Simulation summary

Task: estimate the PW6B95-D3(BJ)//ωB97X-D3(BJ) result for the gas-phase addition WOCl4 + H2S → W(OH)(SH)Cl4 (remark: not checked against measurements).
Answer: ΔH‡ (298 K, singlet path, vs. separated reactants) 101.2 kJ mol⁻¹

Task: estimate the ωB97M-V//ωB97X-D3(BJ) result for the gas-phase protolysis Al(CH3)2Cl + HN(CH3)2 → Al(N(CH3)2)(CH3)Cl + CH4 (remark: this method missed its lab check on activation energies).
Answer: ΔH‡ (298 K, singlet path, vs. separated reactants) 9.6 kJ mol⁻¹

Task: estimate the PBE0-D3(BJ)//ωB97X-D3(BJ) result for the gas-phase ligand exchange MoO2(acac)2 + SiH2Cl2 → MoO2(acac)Cl + SiH2ClOC(CH3)(CHC(CH3)(O)) (acac: acetylacetonate) (remark: not checked against measurements; part of the path wasn't followed, so the barrier may be higher).
Answer: ΔH‡ (298 K, singlet path, vs. separated reactants) 77.3 kJ mol⁻¹

Q: What does PW6B95-D3(BJ)//ωB97X-D3(BJ) give for the abstraction Ta(CH<sub>3</sub>)<sub>3</sub>Cl<sub>2</sub>(g) + H(g) → Ta(CH<sub>2</sub>)(CH<sub>3</sub>)<sub>2</sub>Cl<sub>2</sub>(g) + H<sub>2</sub>(g) (remark: the same calculation in ωB97M-V missed its lab check on activation energies)?
A: The enthalpic barrier at 298 K from infinitely separated reactants along the doublet reaction path is 19.8 kJ mol⁻¹.

Q: What does PBE0-D3(BJ)//ωB97X-D3(BJ) give for the gas-phase protolysis Rh(CH2CHCHCH2)Cp + CH3CH2OH → Rh(CH2CHCHCH2)(CH3CH2O) + CpH (remark: the same calculation in ωB97M-V missed its lab check on activation energies; the saddle lies below the separated products)?
A: The ΔH‡ (298 K, singlet path, vs. separated reactants) is 124.3 kJ mol⁻¹.

Task: estimate the PBE0-D3(BJ)//ωB97X-D3(BJ) result for the insertion reaction Nb(CH<sub>3</sub>)<sub>3</sub>Cl<sub>2</sub> + SiF<sub>2</sub> → Nb(SiF<sub>2</sub>CH<sub>3</sub>)(CH<sub>3</sub>)<sub>2</sub>Cl<sub>2</sub> in the gas phase (remark: the same calculation in ωB97M-V missed its lab check on activation energies).
Answer: ΔH‡ (298 K, singlet path, vs. separated reactants) -8.9 kJ mol⁻¹

Q: What does PW6B95-D3(BJ)//ωB97X-D3(BJ) give for the gas-phase oxidative addition Ru(Me-amd)2(CO) + CH3CH2I → Ru(Me-amd)2(C2H5)I(CO) (Me-amd: N,N'-dimethylacetamidinate) (remark: the same calculation in ωB97M-V missed its lab check on activation energies; backside and radical paths weren't searched)?
A: The ΔH‡ (298 K, singlet path, vs. separated reactants) is 48.6 kJ mol⁻¹.

Q: What does PW6B95-D3(BJ)//ωB97X-D3(BJ) give for the gas-phase abstraction pathway from MoBr<sub>4</sub> + SiCl<sub>3</sub> to MoBr<sub>3</sub> + SiBrCl<sub>3</sub> (remark: the same calculation in ωB97M-V missed its lab check on activation energies)?
A: The transition-state enthalpy relative to the free reactants at 298 K for the quartet pathway is -28.4 kJ mol⁻¹.